Simulation summary

Task: estimate the RPBE on rescaled PBEsol geometries result for the step along [1-10] on the (110) surface of WSi2 (C11b structure, unreconstructed, one layer high, from the vicinal (3 3 -2) surface with terraces 11.7 Å wide, third lowest-energy edge termination in PBEsol at midway chemical potentials, whose least coordinated atom is W with 5 neighbours, with 1 fewer Si atom per period than the crystal and its terraces would have) (remark: the same calculation in r2SCAN+rVV10 missed its lab check; the unreconstructed terrace may be unstable against steps).
Answer: E_step per period (μ halfway between the pure-element limits) 1510 meV, step energy per unit length at chemical potentials midway between the pure-element limits 329.4 meV/Å, step energy per repeat unit under W-rich conditions (Δμ_W = 0 relative to elemental W) 1279 meV and step energy per repeat unit under Si-rich conditions (Δμ_Si = 0 relative to elemental Si) 1742 meV

Task: estimate the transition-state theory on HSE06-D3(BJ)//r2SCAN+rVV10 result for the reaction [C6H6N]* + MoO2Cl2 → Cl* + [C6H6N]MoO2Cl at a full inhibitor layer of aniline (bound by aniline + OH* → C6H6N* + H2O; 4.2 per nm²), less one molecule per cell, on a-HfO2 with an OH site density of 6.7 sites/nm² (1.19 nm² slab cell, gas phase at 10 Pa) (remark: not checked against measurements; from a constrained structure, not a true saddle; in the adsorbed product the ligand only bridges to the surface; one patch of a glass that a learned potential made; the constraint may raise the top; with estimated vibrations).
Answer: common logarithm of the net per-site reaction rate in s⁻¹ at 250 °C, competition from other reactions ignored -1.0, common logarithm of the net per-site reaction rate in s⁻¹ at 400 °C, competition from other reactions ignored -1.0 and common logarithm of the net per-site reaction rate in s⁻¹ at 550 °C, competition from other reactions ignored -1.0

Q: What does B2GP-PLYP-D3(BJ)//ωB97X-D3(BJ) give for the appearance of H⁺ from gaseous BHI2 under electron impact (co-products: BI2 + 2 e⁻) (remark: not checked against measurements)?
A: The thermodynamic threshold energy at 0 K is 17.80 eV.

Q: What does HSE06 on r2SCAN geometries give for an Y atom dissolved interstitially in amorphous Si4O5N2 (charge q = 0, average of all cells) (remark: not checked against measurements; a learned potential made the glass; charge or spin leaves the guest in some cells; a lower path may be missing)?
A: The diffusion barrier for 10 Å of travel starting at the global-minimum site is 3.42 eV.

Q: What does a collision-limit estimate on ωB97M-V//PBE0-D3(BJ) give for the gas-phase reaction [InH2(SMe)]2 → 2 InH2(SMe) (remark: not checked against measurements)?
A: The log10 of an upper bound on the high-pressure rate constant in s⁻¹ at 200 °C is 1.8, the log10 of an upper bound on the high-pressure rate constant in s⁻¹ at 300 °C is 4.8 and the log10 of an upper bound on the high-pressure rate constant in s⁻¹ at 400 °C is 6.9.

Q: What does optB88-vdW//rev-vdW-DF2 give for the reaction Ir(hfac)* + O* → Ir(CF3C(O)CC(CF3)O)* + OH* on Ir(211) (hfac: hexafluoroacetylacetonate) (remark: the same calculation in rev-vdW-DF2 missed its lab check)?
A: The barrier height from the separately adsorbed reactants is 1.37 eV.

Task: estimate the transition-state theory with Eckart tunneling on ωB97M-V//ωB97X-D3(BJ) result for the gas-phase reaction MoH2Cp2 + HOSiH2OSiH2OH → MoH(OSiH2OSiH2OH)Cp2 + H2 (path: proton relay through the neighboring OH; second reactant: a molecular model of a pair of neighbouring silanols; surface modeled: silica) (remark: not checked against measurements; the direct proton transfer may be lower).
Answer: log10 of the ratio of reaction rate to collision rate at 100 °C in the high-pressure limit -28.7, log10 of the ratio of reaction rate to collision rate at 200 °C in the high-pressure limit -24.1, log10 of the ratio of reaction rate to collision rate at 300 °C in the high-pressure limit -21.1 and log10 of the ratio of reaction rate to collision rate at 400 °C in the high-pressure limit -19.0

Q: What does LDA on r2SCAN+rVV10 geometries give for Sr-for-Hf substitution at the (010)-plane 180° ferroelectric domain wall in o-phase (Pca2_1) Hf0.5Zr0.5O2 (same tetragonal pattern in both domains, no polar-layer offset, cation species alternating by plane along [001], defect charge -2, site (0, 0, 0) of the nonpolar parent cell, wall area per defect 53 Å²) (remark: not checked against measurements; the wall slides freely from some places; the wall is held partway through a step, so it depends on the defects' spacing; uncorrected for its images' field, which can attract the wall)?
A: The trapping energy of the defect at the domain wall, positive if attractive is 0.350 eV.

Q: What does r2SCAN on r2SCAN+rVV10 geometries give for a surface Mo atom (bonded to 10 Mo, and to Ga of the adsorbate; 0.1 Å below the adsorbate-free surface's top heavy atom; one of 3 alike) beside reacted GaEt3 (split into C4H10Ga (on Mo) and C2H5 (on Mo)) on bare Mo(110) (coverage 0.89 per nm²) (remark: other products may be lower)?
A: The ground-state Bader charge of Mo is -0.05 e, the atoms-in-molecules (AIM) charge on Mo with the core vacancy present and its charge counted is -0.51 e and the max–min spread in initial-state Mo 3d5/2 chemical shifts among like atoms is 0.30 eV.

Q: What does ωB97M-V//ωB97X-D3(BJ) give for gaseous Ru(NMe2)3⁺ (singlet, cation of: tris(dimethylamido)ruthenium)?
A: The electronic energy of the triplet state with respect to the singlet state is 0.22 eV.

Task: estimate the r2SCAN (VASP) result for Tl substituting for Ga at the (111) coherent twin boundary in cubic GaP (gallium(III) phosphide) (space group F-43m) (rotation-type twin, total supercell charge 0) (remark: not checked against measurements).
Answer: ΔE_seg (site adjacent to the fault plane, nearest position, negative = segregation favored) -0.037 eV

Task: estimate the HSE06-D3(BJ)//r2SCAN+rVV10 result for the reaction MoCl5 → MoCl4* + Cl* at a full inhibitor layer of aniline (bound by aniline → C6H6N* + H*; 1.4 per nm²), less one molecule per cell, on dried amorphous SiO2, with strained, exposed Si and 1.4 free OH per nm² (1.45 nm² cell) (remark: not checked against measurements; one patch of a glass that a learned potential made; the slab has a lower form).
Answer: energy change of reaction from isolated reactants to adsorbed products -2.16 eV

Q: What does r2SCAN meta-GGA give for an In atom (with a share of the trapped electrons; neighbours O at 2.11, 2.16, 2.16, 2.25 and 2.27 Å; nearest metal In at 2.82 Å; 3.74 Å from the defect) at an O vacancy holding one H (charge -1; as H on metal; the missing O was bonded to 1 In and 3 Zn; nearest metals Zn at 1.8 Å, Zn at 2.1 Å, In at 2.2 Å, Zn at 2.4 Å and Zn at 3.3 Å) in amorphous In-Zn mixed oxide with a molar In-to-Zn ratio of 1:1 (remark: a learned potential made the glass; it may ionize in a larger cell; metals trap two of the electrons, and in HSE06 such forms are almost never as stable as charge +1)?
A: The gain ΔNs in sphere-integrated s-state occupation, referenced to the same atom in the defect-free system is 0.06.

Task: estimate the LAK on r2SCAN geometries result for an In atom (neighbours O at 2.09, 2.13, 2.15, 2.21, 2.28 and 2.41 Å; nearest metal Ga at 3.15 Å; 5.06 Å from the defect) at an O vacancy (charge +1; the missing O was bonded to 2 Ga and 1 Zn; nearest metals Ga at 1.7 Å, Zn at 2.0 Å, Ga at 2.6 Å, Zn at 3.4 Å and Ga at 3.5 Å) in amorphous multicomponent oxide with In, Ga and Zn cations in a mole ratio of 1:2:1 (remark: a learned potential made the glass; this form is never the stable one in HSE06).
Answer: spin-up minus spin-down s-electron count in the atomic PAW sphere 0.001 electrons, p contribution to the atom's net spin in its projector augmented-wave (PAW) sphere 0.001 electrons and spin-up minus spin-down d occupation in the atom's PAW sphere 0.001 electrons

Task: estimate the optB88-vdW//r2SCAN+rVV10 result for the reaction [C4H9S]* + Hf(NMe2)4 → NMe2* + [C4H9S]Hf(NMe2)3 (Hf(NMe2)4 = tetrakis(dimethylamido)hafnium) at a full inhibitor layer of butanethiol (bound by BuSH + OH* → C4H9S* + H2O; 5.2 per nm²), less one molecule per cell, on amorphous InGaZnO4 with 6.9 OH per nm² (1.16 nm² cell) (remark: not checked against measurements; from a constrained structure, not a true saddle; one patch of a glass that a learned potential made; the slab has a lower form).
Answer: ΔETS (vs. separated reactants) 0.74 eV and activation barrier relative to the adsorbed state 1.64 eV

Q: What does HSE06//r2SCAN+rVV10 give for the surface obtained by adsorbing 7.2 HCl per nm² on bare a-Al2O3 (simulation cell with a 1.11 nm² cross-section parallel to the surface) (remark: a rebuilt layer, which a real surface needn't reach; one patch of a glass that a learned potential made)?
A: The modification-induced vacuum level shift, measured against the potential deep inside the slab is 2.08 eV.

Q: What does PBEsol on rescaled r2SCAN geometries give for a neutral missing carbon atom (Va_{C}) in hexagonal V2AlC (vanadium aluminum carbide) (space group P63/mmc) (μ_C taken from the elemental phase) (remark: not checked against measurements)?
A: The formation enthalpy is 2.65 eV.

Task: estimate the r2SCAN + Landauer transport result for Si occupying Mo sites at a symmetric tilt boundary in C11b MoSi2 (boundary plane (112), tilt axis [1-10]) (number of solute atoms per unit GB area = 2.44 nm⁻²) (remark: this method missed its lab check on pure metals' clean boundaries; may not be converged; sensitive to the cell, as the crystal has few channels).
Answer: change in specific resistance relative to the clean grain boundary -3.4 fΩ m², RA 11.4 fΩ m², ⟨R⟩, average electron reflection probability 59.7 % and ballistic Landauer conductance per unit area 0.05233 ×10¹⁵ S/m²

Q: What does one-shot HSE06 on r2SCAN+rVV10 orbitals and geometries give for a free-standing (011) film of 8 cation layers cut from monoclinic (P21/c) ZrO2 (with 3 × (O replaced by 2 F) on each face per 38 Å² cell) (remark: not checked against measurements; the k-mesh can miss a band edge)?
A: The energy from the valence band maximum to the vacuum level (average of both surfaces) is 10.50 eV, the electron affinity E_vac − EC (avg. of both sides) is 4.70 eV and the calculated electronic band gap (counting any surface states) is 5.80 eV.

Task: estimate the DFT-LDA result for monoclinic (P21/c) Hf0.5Zr0.5O2 with C on 6.25% of the cation sites (stress-free, one quasi-random Hf15Zr15C2O64 cell) (remark: not checked against measurements).
Answer: calculated electronic band gap (counting any defect levels) 3.81 eV

Q: What does PBEsol + Boltzmann transport with a constant mean free path give for SrAuSi3 (space group I4mm) (r2SCAN structure) (remark: the same calculation in r2SCAN missed its lab check; so anisotropic that a polycrystal's value can lie far from the mean)?
A: The ordinary Hall effect (OHE) coefficient in a weak a-axis magnetic field at 295 K (negative for electrons) is 6.84 ×10⁻¹⁰ m³/C, the ordinary weak-field Hall coefficient at 295 K with the field along the c axis (negative for electron-like carriers) is 6.66 ×10⁻¹⁰ m³/C and the low-field ordinary Hall constant at 295 K, averaged over field directions (positive if hole-like) is 6.78 ×10⁻¹⁰ m³/C.

Task: estimate the ωB97M-V//r2SCAN+rVV10 result for the reaction N-H* + IiPr → N* and (IiPr·H)* (IiPr = 1,3-diisopropylimidazol-2-ylidene) on amorphous Si3N4 with 4.3 NH2 and 4.3 NH per nm² (2.33 nm² cell) (remark: not checked against measurements; its edge-sharing tetrahedra may be unusually reactive; one patch of a glass that a learned potential made; the slab has a lower form).
Answer: energy change of reaction from isolated reactants to adsorbed products -0.84 eV

Task: estimate the r2SCAN meta-GGA result for an In atom (bonded to 5 O at 2.05 to 2.25 Å) in amorphous multicomponent oxide with In, Ga and Zn cations in a mole ratio of 1:3:6 (undefected host, quenched structure no. 2) (remark: such values missed their lab check, which had only other elements; a learned potential made the glass; the sign means little, as η is near 1).
Answer: ¹¹⁵In quadrupole coupling C_Q (eQV_zz/h) 178 MHz and quadrupolar asymmetry 0.99

Task: estimate the rev-vdW-DF2 result for Ru(Me-amd)2(CO)2 adsorbed on Ru(0001) precovered with 5.0 O per nm² (1.59 nm² cell, Me-amd: N,N'-dimethylacetamidinate) (remark: this method missed its lab check on clean surfaces).
Answer: energy of adsorption (negative = exothermic) -3.02 eV and adsorption energy difference from the bare surface (positive if weaker) 0.61 eV

Task: estimate the HSE06 hybrid DFT result for fluorine substituting for oxygen in amorphous indium gallium zinc oxide (In:Ga:Zn = 1:1:4) (O site originally coordinated by Ga (1.82 Å) and two Zn (1.90 and 1.94 Å)) (remark: a learned potential made the glass; not checked against measurements; one site in one model).
Answer: energy of the oxygen vacancy filling reaction with half a molecule of F2 (defect charge 0 unfilled and +1 filled, Fermi level at the conduction band minimum, negative if favoured) -4.03 eV and energy of the oxygen vacancy filling reaction with half a molecule of F2 (defect charge +2 unfilled and +1 filled, Fermi level at the conduction band minimum, negative if favoured) -4.67 eV

Task: estimate the rev-vdW-DF2 result for O on S's site beside a vacancy of S in the same plane in free-standing monolayer 2H-MoS2 (remark: such values missed their lab check).
Answer: transition level ε(+1/0) measured from the VBM -0.25 eV, transition level ε(+1/0) measured down from the CBM 1.98 eV, (+1/0) charge transition level relative to the vacuum level -6.41 eV, transition level ε(0/-1) measured from the VBM 1.61 eV, transition level ε(0/-1) measured down from the CBM 0.12 eV and (0/-1) charge transition level relative to the vacuum level -4.55 eV

Task: estimate the ωB97M-V//PBE0-D3(BJ) result for the gas-phase reaction CrCp2 + HF → CrCpF + CpH (remark: not checked against measurements; unsure, as CCSD(T) disagrees; a ground state's spin is unsure; the products need a change of spin; the barrier from the reactants' complex may be much higher).
Answer: enthalpy of activation at 298 K (one step, relative to separated reactants) 97.8 kJ/mol, ΔG^‡ at 298 K, 1 bar for one step, referenced to isolated reactants 140 kJ/mol, ΔG^‡ at 500 K, 1 bar for one step, referenced to isolated reactants 169 kJ/mol and ΔG^‡ at 700 K, 1 bar for one step, referenced to isolated reactants 197 kJ/mol

Q: What does ωB97M-V/C-PCM//B3LYP-D4 give for the wet-etch reaction in which liquid water breaks the Si-Si bond of silicon modeled as a Si(SiH3)2(OH)-SiH3 cluster (1 further explicit water, in pure water, direct path with no adduct) (remark: this method missed its lab check; the change with temperature is unreliable)?
A: The log10 k (Eyring, per bond, k in s⁻¹, 80 °C, pure water) is -8.1 and the log10 k (Eyring, per bond, k in s⁻¹, 160 °C, pure water) is -5.5.

Task: estimate the DFT-LDA result for (Nb, N) co-substituted perovskite CaTiO3 (1 Nb on Ti sites and 1 N on O sites per 8 formula units) (0 K clamped monodomain response, lowest-energy atomic arrangement found, zero-stress geometry in P1, axes apc ≤ bpc ≤ cpc) (remark: the same calculation in r2SCAN+rVV10 missed its lab check; functionals disagree on how polar it is; the cell is polar, so this may be a frozen ferroelectric's response; r2SCAN+rVV10 overestimates undoped CaTiO3's permittivity).
Answer: mean static relative permittivity 191, static κ along the a axis 142, static dielectric constant along b 202 and zero-frequency relative permittivity for E ∥ c 229

Q: What does HSE06 hybrid DFT give for a W/a-HfO2/W metal–insulator–metal (MIM) stack with (110) electrode faces (interface-2) (remark: one small model of the interface; this method failed its lab check on electron barriers)?
A: The p-type SBH, EF − E_VBM(oxide) is 4.07 eV.

Q: What does r2SCAN-D4//PBE0-D3(BJ) give for gaseous CoCl?
A: The energy of the quintet relative to the triplet is 47.2 kJ/mol and the EBS(MS = 0) − E(S = 1) is 90.9 kJ/mol.

Q: What does DFT-LDA give for Gd-substituted polar orthorhombic ZrO2 with Gd on 6.25% of cation sites and 1.56% of the O sites vacant to compensate it ((001)-oriented film, ε = +2% (biaxial), one Zr30Gd2O63 special quasirandom structure, monodomain, x1 along the long cell axis, x3 along P referenced to fluorite) (remark: not checked against measurements)?
A: The second-order elastic constant C11 is 308 GPa, the second-order elastic constant C22 is 360 GPa, the second-order elastic constant C33 is 344 GPa, the second-order elastic constant C23 is 121 GPa, the second-order elastic constant C13 is 107 GPa and the second-order elastic constant C12 is 110 GPa.